Simulation summary

Formula & Symmetry & experimental value & Theory & Remark & Formation energy [eV/atom] \\
\hline
GeSn4S2Te3 & I4/mmm & - & r2SCAN+SOC & doubtful: it includes the strain energy of another functional's geometry & -0.2 \\
W$_3$TaS$_6$Te$_2$ & Imm2, #44 & - & r2SCAN+D3(BJ) & - & -0.8 \\
dicobalt boride & I4/mcm, #140 & - & revTPSS & doubtful: it includes the strain energy of another functional's geometry & -0.3 \\
Ni3Sb & Pm-3m & Ni3Sb (δ, Pmmn): formation enthalpy = -75.3 kJ/mol & MS-PBEl & - & -0.2 \\
Sn$_2$PTeSe$_3$ & C2, #5 & - & PBEsol & - & -0.2 \\
MgZr$_3$P & Pm-3m, #221 & - & MS1 & - & -0.4 \\
Mo$_2$WPd$_3$AlGe$_2$ & Pm, #6 & - & PBEsol & - & -0.1 \\
La$_2$Pd$_5$PtSi & Cm, #8 & - & vdW-DF-cx & doubtful: it includes the strain energy of another functional's geometry & -0.9 \\
delafossite CuMnO$_2$ & R-3m, #166 & - & vdW-DF-C09 & doubtful: it includes the strain energy of another functional's geometry & -1.4 \\
Cd2Fe3Ge & R-3m & - & r2SCAN & doubtful: it includes the strain energy of another functional's geometry & 0.2 \\
PbSrSTe & R3m, #160 & - & HSE06 & - & -1.3 \\
scandium dioxide & Fm-3m, #225 & - & r2SCAN+rVV10 & - & -2.8 \\
WMo2S6 & P-6m2 & - & r2SCAN+D3(BJ) & - & -1.0 \\
Hf$_6$PbAs$_2$ & P3, #143 & - & r2SCAN & - & -0.6 \\
Mn$_2$V$_2$Se$_3$S$_3$ & Pm, #6 & - & r2SCAN & - & -1.0 \\
HgMg$_3$STe$_3$ & R3m, #160 & - & MACE-MPA-0 (machine-learned potential) & - & -0.8 \\
Lu2SbTe & Fd-3m & - & PET-MAD-S 1.6 (machine-learned potential) & - & -1.3 \\
lead aluminate & P2$_1$/m, #11 & - & r2SCAN & - & -2.7 \\
ZrSn2S6 & P-3m1 & - & r2SCAN+D3(BJ) & - & -1.0 \\
Pt$_3$Ni$_3$Zn$_2$ & Pmmm, #47 & - & SevenNet-0 (machine-learned potential) & - & -0.3 \\
TiPtSe$_4$ & P2/m, #10 & - & vdW-DF-C09 & doubtful: it includes the strain energy of another functional's geometry & -0.7 \\
Al$_3$PtCu$_4$ & P2/m, #10 & - & PBEsol & - & -0.3 \\
potassium cobalt trifluoride & P4/mmm, #123 & - & SCAN & doubtful: it includes the strain energy of another functional's geometry & -2.6 \\
Cd3Zn3SSe5 & Cm & - & PBEsol & - & -0.6 \\